DFT results

* TiCd6O8 (#225), at 4 GPa: LC-ωPBE calculated lowest direct band-gap energy E_dir 6.992 eV
* LiSbS2 (#62): HSE06+D3 calculated lowest direct band-gap energy E_dir 2.390 eV, median optical transition energy 5.309 eV
* chalcopyrite AGS (#122), uniaxially strained by +3% along [100], zero transverse strain: HSE06 calculated lowest direct band-gap energy E_dir 2.201 eV, total energy per atom referenced to zero strain 4.839 meV atom⁻¹, uniaxial tensile stress (negative in compression) 2.499 GPa; vs experimental value: unstrained AgGaS2 (chalcopyrite, I-42d): band gap 2.55 eV
* C2N2Te (#64), at 4.5 GPa: PBE0-1/3 calculated lowest direct band-gap energy E_dir 5.230 eV
* SnTiBa2O6 (#123), shear strain of +1.8% between the [001] and [110] directions: WC calculated lowest direct band-gap energy E_dir 2.848 eV
* PdCaO3 (#186): HSE06 calculated lowest direct band-gap energy E_dir 3.628 eV, directionally averaged hole effective mass (harmonic mean) 1.995 m0
* Cs2PdS2 (Immm), on the lattice of Cs2PdSe2: LAK calculated lowest direct band-gap energy E_dir 1.604 eV
* CAl4Br6O (R3m): HSEsol calculated lowest direct band-gap energy E_dir 2.979 eV, directionally averaged hole effective mass (harmonic mean) 1.117 m0
* Zn4O3S (#121), -0.8% uniaxial strain parallel to [110]: PBEsol calculated lowest direct band-gap energy E_dir 0.750 eV
* NiLaO6Cl (#149): BLYP (remark: not the ground state) calculated lowest direct band-gap energy E_dir 0.738 eV
* BiTlSTe (#160): optPBE-vdW calculated lowest direct band-gap energy E_dir 0.629 eV
* Ag2ZnGeSe2Te2 (C2), on the lattice of Ag2ZnSiSe2Te2: HSE06 calculated lowest direct band-gap energy E_dir 0.646 eV
* NbTlF8 (#38): QSGW calculated lowest direct band-gap energy E_dir 7.202 eV
* SiP2O6F2 (#147): r2SCAN+D3(BJ) calculated lowest direct band-gap energy E_dir 7.530 eV
* Sn2Au2Ag2SrBaSe8 (#3): revM11 calculated lowest direct band-gap energy E_dir 5.431 eV
* Al2Ca2S5 (#164), constrained to the Ca2Al2Se5 lattice: HSE06+D3 calculated lowest direct band-gap energy E_dir 2.260 eV, C11 66.05 GPa, C12 17.45 GPa, C13 -5.14 GPa, C33 -10.00 GPa, C44 3.59 GPa